First-principles data

Compound & Symmetry & System & Functional & Result \\
\hline
BaPd$_2$P$_2$ & #123 & - & phonons alone in PBEsol, at 300 K & electron mean free path λ (300 K) 10.3 nm \\
Ti$_3$H$_4$Se$_8$ & #2 & - & r2SCAN+D4 & magnetic moment per atom 0.00 μ_B/atom \\
Hf$_2$Cl$_7$ & #5 & - & r2SCAN, of the electrons alone, at long wavelengths & optical refractive index 1.926; refractive index anisotropy (Δn) 0.560 \\
Pd$_2$HgH$_2$ & #139 & - & r2SCAN meta-GGA & average volume per atom 11.3 Å³/atom \\
BaSnO$_2$ & #15 & - & r2SCAN meta-GGA & effective mass of electrons 0.58 m_0 \\
Sr$_2$CdGe$_3$N$_6$ & #122 & no spin & r2SCAN+rVV10 & volumetric mass density 5.90 g/cc; cohesive energy 4.39 eV per atom \\
GaAlTeO$_6$ & #102 & temperature: 300 & self-consistent phonons (a learned potential corrected by r2SCAN, on DFT's structure as the potential relaxed it when warm) & static frequency of the softest supercell mode at 300 K from SCPH with an r2SCAN-corrected MLIP 82 1/cm; SCPH static frequency of the lowest cell-doubling phonon at 300 K with an r2SCAN-corrected MLIP 82 1/cm; static SCPH frequency of the lowest zone-center optical mode at 300 K using an r2SCAN-corrected MLIP 129 1/cm; static frequency of the lowest zone-center optical phonon, if polar, at 300 K (SCPH, r2SCAN-corrected potential) 129 1/cm; SCPH anharmonicity parameter σ at T = 300 K with an interatomic potential corrected to the r2SCAN level 0.18; volume at 300 K from SCPH with an r2SCAN-corrected machine-learned potential 10.08 Å³/atom \\
SbSeI & #156 & - & r2SCAN, of the electrons alone, at long wavelengths & optical refractive index 3.181; refractive index anisotropy (Δn) 1.102 \\
CsPd5CdS2 & P4/mmm & - & DFT (PBEsol) & volumetric mass density 8.18 g/cc; density of states at the Fermi level 0.59 per eV per atom \\
Tm$_2$AlGe$_3$ & #62 & - & r2SCAN, with a core hole & mean Al 2p3/2 BE (with core hole) 73.09 eV; site-to-site spread in Al 2p3/2 binding energy (max − min) 0.00 eV \\
LiY$_2$RuI$_2$ & #164 & - & r2SCAN+rVV10, from the Fermi surface & average plasma frequency ω$_p$ 2.48 eV \\
ScZr & #221 & - & r2SCAN meta-GGA & average volume per atom 23.6 Å³/atom \\
Li$_2$YIn & #225 & - & a learned potential, Reuss's bound at 300 K, on a structure that the potential relaxed and DFT didn't & MLIP-predicted bulk modulus (Reuss average) at 300 K 42.8 GPa \\
Na2BeI4 & Pnma & - & r2SCAN meta-GGA & ΔH$_f$ -1.13 eV per atom \\
ZrNiSiH & #187 & - & DFT (PBEsol) & smallest principal value of the phonon-limited resistivity tensor at 300 K 26.40 μΩ cm; ρ$_{max}$/ρ$_{min}$ over crystal directions 1.51; phonon-limited electrical resistivity at 77 K from the Ziman formula 4.78 μΩ cm; temperature coefficient of resistivity (TCR) due to electron-phonon scattering at 300 K 0.40 % per K; electron momentum relaxation time at 300 K (Drude model) 6.5 fs; PBEsol plasma energy 4.72 eV \\
PaReO6 & R-3 & - & r2SCAN meta-GGA & clamped-ion dielectric permittivity ε(∞) 5.95; lowest optical phonon frequency 78 1/cm; highest Γ-point phonon frequency including LO–TO splitting 960 1/cm; Reststrahlen band width (Re ε < 0) within 770–1250 cm⁻¹ 89 1/cm \\
InGa2Se3 & P1 & - & HSE06 hybrid DFT & computed minimum direct band gap 1.57 eV \\
LiBiS$_2$ & #227 & - & r2SCAN meta-GGA & average volume per atom 21.6 Å³/atom \\
LiICl$_4$ & #15 & - & r2SCAN meta-GGA & clamped-ion dielectric permittivity ε(∞) 3.73 \\
TaNbS6 & Pm & - & r2SCAN meta-GGA & spectral width of the hyperbolic region 1.33 eV; CIELAB chroma C*$_{ab}$ 13; lightness index L* 69; CIELAB a* 1; b* (yellowness/blueness) 13; smallest principal value of ħω_p 1.28 eV \\
Zr$_4$BSe$_3$ & #194 & - & r2SCAN meta-GGA & average volume per atom 18.9 Å³/atom \\
GaNH$_2$ & #164 & - & r2SCAN+rVV10 & magnetic moment per atom 0.00 μ_B/atom \\
Nd$_2$Ti$_3$O$_9$ & #12 & - & DFT (PBEsol) & volumetric mass density 5.62 g/cc \\
Bi2Sn2PoTe4 & P-3m1 & - & optB86b-vdW & computed bandgap energy 0.23 eV \\